formula  case  theory  remark  result
interface-adjacent O interstitial in the Al₂O₃/GaN(0001) heterostructure  2.2 Å into the GaN from interface 1, the Ga face, (0001), of GaN against Al2O3, bonded to 4 Ga at charge +2, bonded to 3 Ga at charge -2  TASK  one site in one model; not converged with the cell's size; the same calculation in HSE06 missed its lab check  E_t − E_v (0/-2), GaN 2.07 eV
gallium vacancy in the vicinity of the interface between a pseudomorphic Al₀.₅Ga₀.₅N layer and GaN(0001)  1.0 Å into the Al₀.₅Ga₀.₅N from interface 2, the N-face (0001̄) of GaN against Al₀.₅Ga₀.₅N, site bonded to 4 N  HISS  one site in one model; a metastable level in HSE06; the defect moves or rebonds away from this site; a broken-symmetry spin state; the same calculation in HSE06 missed its lab check  E_t − E_v (+2/+1), GaN 0.02 eV
Si dangling bond with three N back-bonds and added NH₂ near the Si₃N₄ interface on the polar faces of GaN  1.0 Å deep in a-Si₃N₄ on N-face GaN (0001̄), interface 2  HSE06  one site in one model; a metastable level; the glass itself may hold the carrier; a lower structure may be missing; the carrier is trapped on other atoms nearby; this method missed its lab check  E_t − E_v (+1/0), GaN 0.82 eV
interstitial O at the interfaces of SiO₂ on both polar surfaces of GaN  site in GaN, distance to interface 1 = 0.1 Å, GaN(0001) of Ga polarity next to SiO₂, q = 0: bound to 2 Si, q = -2: bound to 2 Ga  HISS  one site in one model; the same calculation in HSE06 missed its lab check  E_t − E_v (-1/-2), GaN 2.67 eV
N vacancy with added 2 H near the interface of pseudomorphic Al0.25Ga0.75N on GaN(0001)  1.0 Å into the Al0.25Ga0.75N from interface 1, the Ga face, (0001), of GaN against Al0.25Ga0.75N  TASK  one site in one model; one charge is only metastable; the same calculation in HSE06 missed its lab check  E_t − E_v (+2/+1), GaN -0.98 eV; E_t − E_v (+1/0), GaN 3.12 eV
oxygen vacancy near the HfO₂/GaN(0001) interface  depth 1.9 Å in a-HfO₂ from interface 2 with the N face (0001̄) of GaN, site with 2 Hf neighbours  r²SCAN  one site in one model; one charge is only metastable; the glass itself may hold the carrier; the same calculation in HSE06 missed its lab check  E_t − E_v (+1/0), GaN 2.80 eV; E_t − E_v (0/-1), GaN 2.81 eV; E_t − E_v (-1/-2), GaN 3.26 eV
interface-adjacent O interstitial in the Al₂SiO₅/GaN(0001) heterostructure  3.1 Å into the amorphous Al2SiO5 from interface 2, the N face, (000-1), of GaN against Al2SiO5, bonded to 1 Al + 1 O at charge +1, bonded to 1 Al + 1 Si at charge -2  HISS  one site in one model; a metastable level in HSE06; the defect moves or rebonds away from this site; the same calculation in HSE06 missed its lab check  E_t − E_v (0/-1), GaN 2.42 eV